Calculated properties

Calculations on BiRu3SbTi2 in R3m (superlattice with a 2 + 2 repeat) with DFT-PBEsol (remark: doubtful: the gap is so narrow that the bands may be inverted) yield a hole eff. mass (directional harmonic avg.) of 0.591 m_0.
Calculations on YLu in P-3m1 (4 + 4 superlattice) with DFT-r2SCAN yield an average volume per atom of 31.3 A^3/atom.
Calculations on HfMn2As2 in I4/mmm with PBEsol+DMFT yield a largest local d moment surviving at long times in the paramagnet of 0.455 Bohr magnetons, a maximum equal-time d-shell moment of 1.936 Bohr magnetons and a quasi-particle mass in units of the bare band mass of 1.475.
With DFT (LDA), we obtain for AuCdTi2 in P4mm (superlattice with a 1 + 1 repeat) (remark: doubtful: it includes the strain energy of another functional's geometry) an enthalpy of formation of -0.27 eV/atom.
Calculations on Cu4GeS2SnTe4 in Pmn21 (superlattice with a 2 + 2 repeat) with DFT (LDA) yield an average DOS within approximately ±0.4 eV of the Fermi level of 0.309 states/eV per atom.
Calculations on Al3NiRu in Cmme (superlattice with a 2 + 2 repeat) with DFT-r2SCAN yield a crystallographic density Dx of 6.116 g/cc, an average nearest-neighbor distance of 2.475 angstrom, a lattice constant a of 4.266 angstrom, a b of 14.34 angstrom, a c lattice constant of 8.544 angstrom and a mean interatomic distance between ruthenium and its 14 nearest neighbouring atoms of 2.744 angstrom.
With DFT-r2SCAN, we obtain for Co4Cu3Ni3Pt2 in Pmc21 (superlattice with a 2 + 2 repeat) an average DOS within approximately ±0.4 eV of the Fermi level of 0.877 states/eV per atom, a spin polarisation of the electronic states near the Fermi level of -64.94 % and a highest spin moment of any atom of 2.005 Bohr magnetons.
Calculations on rock-salt PbSe with GAM yield a theoretical band gap of 0.74 eV. In the lab, PbSe (Fm-3m) shows a band gap of 0.27 eV (cubic, 300 K).
With mBJ, we obtain for YInO3 in P63/mmc a hole eff. mass (directional harmonic avg.) of 2.132 m_0.
Calculations on Au2Bi2CaSr in P3m1 (superlattice with a 2 + 2 repeat) with DFT-PBEsol yield an average volume per atom of 26.8 A^3/atom.
Calculations on Hf2Ta2InGa in P2/m (1 + 1 superlattice) with PET-OMat-S (machine-learned potential) yield a bulk modulus B0 of 131 GPa.
Calculations on BaSrPb4 in P2/m (1 + 1 superlattice) with DFT-r2SCAN yield a crystallographic density Dx of 7.980 g/cc, an average nearest-neighbor distance of 3.197 angstrom, a lattice constant a of 5.376 angstrom, a b of 4.895 angstrom, a c lattice constant of 8.334 angstrom and an angle β between the conventional lattice vectors a and c of 90.92 degrees.
With MGGAC, we obtain for ClPrS in P4/nmm a theoretical band gap of 0.83 eV.
With DFT-PBEsol, we obtain for Ba2CoGe in R3m an average volume per atom of 33.2 A^3/atom.
With DFT (LDA), we obtain for Cr3Si-type Nb3Rh (remark: doubtful: it includes the strain energy of another functional's geometry) an enthalpy of formation of -0.26 eV/atom.
Calculations on FeNi2Pd in P4/mmm with DFT-r2SCAN yield an average DOS within approximately ±0.4 eV of the Fermi level of 0.653 states/eV per atom, a spin polarisation of the electronic states near the Fermi level of -60.28 % and a highest spin moment of any atom of 3.308 Bohr magnetons.
Calculations on Nb3S in Pm-3n with AM05 yield an average DOS within approximately ±0.4 eV of the Fermi level of 0.545 states/eV per atom.
With DFT-r2SCAN, we obtain for MgGeSbAs in I212121 (1 + 1 superlattice) a hole eff. mass (directional harmonic avg.) of 0.145 m_0.
Calculations on LiS2Sc in P3m1 with DFT-HSE06 yield a photon energy at which the absorption coefficient reaches 10 μm⁻¹ of 3.607 eV, a reflectivity R(λ = 589 nm) of 19.73 %, a refractive index at a wavelength of 589 nm of 2.598, an extinction coefficient κ (λ = 589 nm) of 0.000, a refractive index at a wavelength of 193 nm of 2.289 and an extinction coefficient κ (λ = 193 nm) of 1.818.
Calculations on AgAlCuGaSe2Te2 in C2 (superlattice with a 1 + 1 repeat) with PET-OMat-S+D3(BJ) (machine-learned potential) yield an average volume per atom of 25.7 A^3/atom.
With DFT (LDA), we obtain for Zr6PtPd in Pm-3 (remark: doubtful: it includes the strain energy of another functional's geometry) an enthalpy of formation of -0.45 eV/atom.
With MACE-MPA-0+D3(BJ) (machine-learned potential), we obtain for CdO6Ti2Zn in R3 (superlattice with a 1 + 1 repeat) an average volume per atom of 11.0 A^3/atom.
With DFT-r2SCAN, we obtain for Ge2LaPd in Cmcm an enthalpy of formation of -0.90 eV/atom.
With DFT-HSE06, we obtain for Al2NiPdTc2Ti2 in P-4m2 (superlattice with a 1 + 1 repeat) (remark: doubtful: it includes the strain energy of another functional's geometry) an enthalpy of formation of -0.76 eV/atom.
With optPBE-vdW, we obtain for BeCdMgSSe2 in Pmn21 (superlattice with a 2 + 2 repeat) (remark: doubtful: it includes the strain energy of another functional's geometry) an enthalpy of formation of -0.94 eV/atom.
With v2-sregTM, we obtain for Sc2RuLi in Fm-3m a theoretical band gap of 0.00 eV.
With DFT-r2SCAN, we obtain for Ag2ScInS4 in P2221 (2 + 2 superlattice) an effective mass of electrons of 0.33 m_0.
With PET-OMat-S (machine-learned potential), we obtain for HfN2Zr in P63/mmc a bulk modulus B0 of 237 GPa.
Calculations on Cl4MnRb2 in I4/mmm with DFT-HSE06 (remark: not the ground state) yield a highest spin moment of any atom of 4.594 Bohr magnetons. In the lab, it shows an ordered moment of 4.4 μB (tetragonal, for Mn, 4.2 K).
With PET-OMat-S (machine-learned potential), we obtain for Ca2GeN2Rh2Si in P4mm (superlattice with a 1 + 1 repeat) a shear modulus (VRH average) of 51.11 GPa, an aggregate Young's modulus Y (VRH) of 132.9 GPa, a highest phonon frequency at q = 0 for the cell used in the calculation of 909.5 cm^-1, a Poisson's ratio (Voigt–Reuss–Hill average) of 0.300, a longitudinal wave velocity of the polycrystalline aggregate of 5.847 km s⁻¹ and a polycrystalline transverse sound velocity of 3.123 km s⁻¹.
Calculations on CaH6MgSr in P3m1 (superlattice with a 1 + 1 repeat) with DFT-r2SCAN yield an effective mass of electrons of 0.47 m_0.
Calculations on CoFeZr4 in I422 with DFT (LDA) yield an average DOS within approximately ±0.4 eV of the Fermi level of 1.083 states/eV per atom.